Calculated properties

crystal & symmetry & system & method & remark & surface energy per unit area [J/m2] \\
\hline
MnNb$_{2}$Ta$_{2}$(110) slab & I4/mmm & thickness t = 8.9 Å & DFT-PBEsol & - & 2.58 \\
Cu$_{2}$Ni$_{2}$Ru(10-11) slab & R-3m & thickness t = 8.8 Å & TM & doubtful: it includes the strain energy of another functional's geometry & 2.76 \\
La$_{2}$Ni$_{2}$Zn(100) slab & Immm & thickness t = 4.3 Å & MACE-MPA-0 (machine-learned potential) & - & 0.84 \\
BaCu(11-20) slab & R-3m & thickness t = 4.4 Å & DFT-r2SCAN & - & 0.53 \\
calcium metaniobate (CaNb$_{2}$O$_{6}$) & C2/m & (010) surface plane, thickness t = 3.8 Å & DFT-r2SCAN & - & 0.83 \\
Au$_{3}$Ca$_{4}$Rh(10-10) slab & R-3m & thickness t = 7.2 Å & DFT-HSE06 & doubtful: it includes the strain energy of another functional's geometry & 0.74 \\
RbGdTe4 & P4/nbm & (100) surface, 10.1 Å film & DFT-r2SCAN & doubtful: it includes the strain energy of another functional's geometry & 0.37 \\
Cu$_{2}$Si$_{2}$Zr(100) slab & I4/mmm & thickness t = 11.2 Å & DFT-HSE06 & doubtful: it includes the strain energy of another functional's geometry & 1.86 \\
AuInSc(11-20) slab & P-6m2 & thickness t = 7.0 Å & MACE-MPA-0 (machine-learned potential) & - & 1.03 \\
Zr6MoAg & C2/m & (100) surface, 7.0 Å film & DFT-PBEsol & - & 1.77 \\
NaHS & R3m & (11-20) surface, 6.6 Å film & DFT-PBEsol & - & 0.27 \\
AgGe$_{2}$Ir(100) slab & Pmn2$_{1}$ & thickness t = 5.5 Å & DFT-PBEsol & - & 1.07 \\